First-principles data

r2SCAN gives the neutral point defect V_{Ni} (site 2 of 3) in orthorhombic intermetallic PtNi6AgAl8 in Cmmm (32-atom cell) an average outward relaxation of the first-neighbor shell around the defect of -0.026 Å and a largest displacement magnitude among host-lattice atoms of 0.261 Å.
r2SCAN gives a neutral Cl vacancy (site 2 of 2) in Cs2TaOCl5 in I4mm (36-atom cell) an average outward relaxation of the first-neighbor shell around the defect of 0.012 Å and a largest displacement magnitude among host-lattice atoms of 1.357 Å.
r2SCAN predicts that the neutral point defect V_{Al} (site 2 of 2) in monoclinic Al4Ti8C3N in P2/m (32-atom cell) has an average outward relaxation of the first-neighbor shell around the defect of 0.003 Å and a largest displacement magnitude among host-lattice atoms of 0.031 Å.
r2SCAN predicts that the neutral point defect V_{Ag} in tetragonal intermetallic NiAgIn4 in P4/mmm (24-atom cell) has an average outward relaxation of the first-neighbor shell around the defect of -0.108 Å and a largest displacement magnitude among host-lattice atoms of 0.110 Å.
r2SCAN gives the neutral point defect Co_{Ir} (site 1 of 2) in tetragonal Al2CuCoIr2Ti2 in P-4m2 (32-atom cell) an average outward relaxation of the first-neighbor shell around the defect of -0.048 Å and a largest displacement magnitude among host-lattice atoms of 0.048 Å.
r2SCAN predicts that the neutral point defect P_{Zn} in rhombohedral francium zinc phosphide (Fr4ZnP2) in R-3m (28-atom cell) has an average outward relaxation of the first-neighbor shell around the defect of 0.023 Å and a largest displacement magnitude among host-lattice atoms of 0.064 Å.
r2SCAN gives a neutral Ge vacancy (site 8 of 12) in Ge6C in R3m (42-atom cell) an average outward relaxation of the first-neighbor shell around the defect of -0.394 Å and a largest displacement magnitude among host-lattice atoms of 0.441 Å.
r2SCAN gives the neutral point defect V_{Ir} in rhombohedral intermetallic Sr2Ir3Rh in R-3m (24-atom cell) an average outward relaxation of the first-neighbor shell around the defect of 0.096 Å and a largest displacement magnitude among host-lattice atoms of 0.154 Å.
r2SCAN predicts that a neutral Ag vacancy in Sc3Rh2Ag in P4/mmm (24-atom cell) has an average outward relaxation of the first-neighbor shell around the defect of -0.010 Å and a largest displacement magnitude among host-lattice atoms of 0.040 Å.
r2SCAN predicts that a neutral Pd-on-Ru antisite in Nb2RuPd5 in Pbam (32-atom cell) has an average outward relaxation of the first-neighbor shell around the defect of 0.024 Å and a largest displacement magnitude among host-lattice atoms of 0.104 Å.
r2SCAN predicts that the neutral point defect As_{P} (site 2 of 2) in orthorhombic In3PAsSb in Pmm2 (24-atom cell) has an average outward relaxation of the first-neighbor shell around the defect of 0.057 Å and a largest displacement magnitude among host-lattice atoms of 0.060 Å.
r2SCAN gives a neutral Ti vacancy in Ti2Ru3IrAl2 in P4/mmm (32-atom cell) an average outward relaxation of the first-neighbor shell around the defect of -0.021 Å and a largest displacement magnitude among host-lattice atoms of 0.091 Å.